hydroxylated monoclinic HfO2(-111), with 2.3 terminal OH and 2.3 bridging OH per nm², surface O atom (bonded to 3 Hf, and to Ti of the adsorbate; 1.3 Å below the adsorbate-free surface's top heavy atom) beside the adsorbed product of the step O-H* + Ti(OiPr)4 → O-Ti(OiPr)3* + iPrOH, coverage 0.76 per nm²
functional: PBEsol ΔSCF on r2SCAN+rVV10 geometries
remark: its lab check passed, but had no case like this; the product may have lower forms
oxygen 1s ionisation energy referred to the adsorbate-free surface's vacuum level after calibration against a single measured line: 535.21 eV
O 1s binding energy shift relative to the substrate peak: -0.13 eV

Si(111), with one F on each top Si atom, etch step (*Si)3Si• + CHF3(g) → (*Si)3SiF + CHF2(g) (the dangling bond taking F from CHF3), 1.15 nm² cell
functional: RPBE//r2SCAN+rVV10
remark: r2SCAN+rVV10 missed its lab check on barriers; semilocal DFT tends to lower or remove radicals' barriers
activation energy Ea, referenced to the adsorbed state: 0.82 eV
transition-state energy relative to the separated reactants: 0.93 eV
reverse activation barrier relative to an intermediate: 0.94 eV
highest overall barrier between any state and a later state, with the desorption step counted: 0.93 eV

cyclo[C(CCH)CHCHCHCHCH]* → cyclo[C(CCH)CCHCHCHCH]* + H* on Mo(110)
functional: r2SCAN+rVV10//rev-vdW-DF2
remark: the same calculation in rev-vdW-DF2 missed its lab check
barrier height from the adsorbed reactant to the transition state: 1.07 eV
Ea,app (from the gas-phase reactant): -5.05 eV

gas-phase ion-pair formation e⁻ + SiMeCl → SiMe⁺ + Cl⁻ + e⁻
functional: CCSD(T)//ωB97X-D3(BJ)
remark: not checked against measurements
thermochemical onset at 0 K: 7.99 eV

amorphous-phase InGaZnO4, O atom (bonded to 2 Ga and 1 Zn; 2.48 Å from the defect) at interstitial H (charge -1; as a hydroxyl; nearest metals Ga at 2.3 Å, In at 2.4 Å, Ga at 2.4 Å, Ga at 2.6 Å and In at 3.0 Å)
functional: DFT (r2SCAN)
remark: such values missed their lab check; a learned potential made the glass; metals trap two of the electrons, and in HSE06 such forms are almost never as stable as charge +1; includes a lasting rearrangement of the glass; the sign means little, as η is near 1
oxygen-17 quadrupolar coupling C_Q: -4.03 MHz
asymmetry parameter of the nuclear quadrupole interaction: 0.94

freestanding Hf0.5Zr0.5O2 membrane with (011) faces and 4 cation layers, derived from the polar oIII polymorph (Pca2_1), polar c axis, layer-by-layer Hf/Zr ordering, no adsorbates
functional: r2SCAN+rVV10
remark: not checked against measurements; includes the effect of the field from its faces' net charge; it may have no barrier to the lower form; only metastable
slab energy in excess of the bulk crystal divided by the total area of both surfaces: 2.024 J m⁻²
ΔE vs. bulk monoclinic (P21/c): 1222.2 meV per cation
ΔE above the lowest-energy configuration found for the same film: 305 meV per cation

amorphous mixed oxide of indium, gallium and zinc in the atomic proportions 3:1:2, In atom (neighbours O at 2.05, 2.06, 2.14, 2.14 and 2.20 Å; nearest metal In at 3.23 Å; 2.59 Å from the defect) at an O vacancy (charge +2; the missing O was bonded to 3 In; nearest metals In at 2.1 Å, In at 2.2 Å, In at 2.6 Å, In at 2.7 Å and Zn at 3.6 Å)
functional: DFT (r2SCAN)
remark: not checked against measurements; a learned potential made the glass; without the cell's charged background, about 0.2 eV higher per unit of positive charge; with the core hole its sign may differ
In 1s XPS binding energy shift (initial-state approximation) referenced to the mean of all In sites in the defect-free film: 0.45 eV
defect-induced initial-state shift in the In 1s binding energy of the same atom: 0.40 eV

SbCl3(PH3)(g) dissociating to SbCl3(g) and PH3(g)
functional: ωB97M-V//ωB97X-D3(BJ)
remark: not checked against measurements
D_0: 0.15 eV

RhSi (Pnma), (111) surface, outer planes as cut: Si/Rh/Rh/Si at depths of 0.0/0.8/1.1/1.9 Å, axes: 5.6 × 3.1 × 6.4 Å
functional: rev-vdW-DF2
remark: not checked against measurements; the surface reconstructs far from this termination
vacuum work function: 5.0 eV

the gas-phase dissociative electron attachment e⁻ + C2H6 → CH3⁻ + CH3, parent molecule: ethane
functional: PBE0-D3(BJ)//ωB97X-D3(BJ)
remark: not checked against measurements
thermochemical onset at 0 K: 3.82 eV

CsCl-type LiAg (Pm-3m), r2SCAN structure
functional: DFT (PBEsol)
areal ballistic conductance for transport normal to the (001) plane: 0.769 ×10¹⁵ S/m²
areal ballistic conductance for transport normal to the (110) plane: 0.745 ×10¹⁵ S/m²
areal ballistic conductance for transport normal to the (111) plane: 0.806 ×10¹⁵ S/m²

O2 adsorbed on bare Ge(100), with buckled dimers (p(2×2)), coverage 0.78 per nm², intact
functional: HSE06-D3//r2SCAN+rVV10
remark: the same calculation in r2SCAN+rVV10 missed its lab check; at best metastable, as a reacted form is lower in r2SCAN+rVV10
adsorption energy, negative when adsorption is favourable: -1.46 eV